When a 2D form of Cl3 Sb1 is calculated with DFT (LDA), the E_vac − E_VBM is 7.30 eV.
When a sheet of HfSn2SSe5 (-0.5% uniaxial strain along a shortest lattice vector) is calculated with HSE06@PBE (remark: doubtful), the E_vac − E_VBM is 6.40 eV.
When a sheet of GeSe2 (on the lattice of GeS2) is calculated with DFT-PBE, the E_vac − E_VBM is 4.37 eV.
When a 2D form of Ga1 In1 S1 Se1 is calculated with PBEsol+D3(BJ) (remark: doubtful), the E_vac − E_VBM is 5.71 eV.
We ran DFT-PBE on a 2D form of Ag1 Bi1 P2 S6 (constrained to the AgP2BiSe6 lattice) (remark: doubtful: a control may not isolate what it is meant to, or may not be quite as described) and found that its E_vac − E_VBM is 6.58 eV.
When a sheet of PdPtSe2S2 (+2.25% uniaxial strain along a shortest lattice vector, other dimensions held) is calculated with DFT-PBEsol, the E_vac − E_VBM is 5.36 eV.
When a 2D form of GaS (gallium sulfide) (isotropic in-plane strain of +3%) is calculated with rev-vdW-DF2 (remark: doubtful: the cell isn't fully relaxed), the E_vac − E_VBM is 6.07 eV.
When a sheet of AlFeP2S6 (+1.2% uniaxial strain along a shortest lattice vector) is calculated with DFT-PBEsol, the E_vac − E_VBM is 4.46 eV.
When a 2D form of S1 Se1 Zr1 is calculated with DFT (LDA), the E_vac − E_VBM is 5.97 eV.
We ran DFT-r2SCAN on a 2D form of Ge1 S1 Se1 (remark: doubtful) and found that its E_vac − E_VBM is 6.35 eV.
When a sheet of BiSbSe2Te (+4% uniaxial strain along a shortest lattice vector) is calculated with DFT-PBEsol, the E_vac − E_VBM is 5.61 eV.
We ran DFT-PBE on a 2D form of WMoSe4 (tungsten molybdenum selenide) and found that its E_vac − E_VBM is 5.12 eV.
When a sheet of Bi2Te3 is calculated with DFT-PBEsol, the E_vac − E_VBM is 5.40 eV.
When a 2D form of WMoO6 (tungsten molybdenum oxide) (isotropic in-plane strain of -2%) is calculated with DFT-PBEsol (remark: doubtful), the E_vac − E_VBM is 8.76 eV.
When a sheet of GeSb2Se2Te2 (+1.5% uniaxial strain along a shortest lattice vector) is calculated with rVV10 (remark: doubtful), the E_vac − E_VBM is 5.99 eV.
We ran DFT-PBEsol on a 2D form of SnO (tin oxide) (isotropic in-plane strain of +2%) and found that its E_vac − E_VBM is 5.38 eV.
When a 2D form of CdSnBr6 (cadmium tin bromide) is calculated with PBE+D3(BJ), the E_vac − E_VBM is 6.85 eV.
We ran DFT-r2SCAN on a 2D form of InS (indium sulfide) and found that its E_vac − E_VBM is 6.68 eV.
When a 2D form of Se1 Te1 W1 (isotropic in-plane strain of +4.8%) is calculated with HSE06@PBE (remark: doubtful), the E_vac − E_VBM is 5.34 eV.
We ran r2SCAN+rVV10 on a 2D form of Sn3ZnO4 (tin zinc oxide) (remark: doubtful) and found that its E_vac − E_VBM is 5.65 eV.
When a 2D form of S3 Sb2 (uniaxially strained by -0.8% along a shortest lattice vector) is calculated with HSE06@PBE, the E_vac − E_VBM is 6.17 eV.
When a 2D form of S1 Se1 Sn1 (constrained to the PtSSe lattice) is calculated with DFT-HSE06 (remark: doubtful), the E_vac − E_VBM is 6.45 eV.
We ran PW91 on a sheet of AgP2BiSe6 (+1.5% biaxial strain in its plane) and found that its E_vac − E_VBM is 5.71 eV.
We ran DFT-PBEsol on a sheet of Hf2SSe3 and found that its E_vac − E_VBM is 5.62 eV.